First-principles data

compound; space group; case; theory; remark; result
alpha-quartz SiO2; No. 154; C incorporated on the O sublattice complexed with P incorporated on the Si sublattice (C_O–P_Si), charge +1, spin 1, about C1 symmetry, nucleus: O with 1 P at 1.53 Å and 1 Si at 1.68 Å, 2.66 Å from the atom with the most spin; HSE06; -; "isotropic ¹⁷O hyperfine coupling a -9.18 MHz; axial ¹⁷O hyperfine coupling b (A∥ = a + 2b) -4.08 MHz; quadrupole coupling eQVzz/h of ¹⁷O -7.19 MHz; field-gradient asymmetry η 0.16; net spin on the atom (in its Voronoi cell) 0.053 electrons; net s spin on the atom (in its PAW sphere) 0.002 electrons"
monoclinic HfO2; P21/c; Al on Hf's site next to a vacancy of O, charge +2, spin 1/2, on the O site with 3 Hf at a mean 2.08 Å, about C1 symmetry, nucleus: O with 1 Al at 1.85 Å and 2 Hf at 2.08 to 2.18 Å, 2.39 Å from the atom with the most spin; r2SCAN on HSE06 geometries; in a test radical the isotropic part was over 25% off the all-electron value; "isotropic ¹⁷O hyperfine coupling a -38.1 MHz; axial ¹⁷O hyperfine coupling b (A∥ = a + 2b) -23.1 MHz"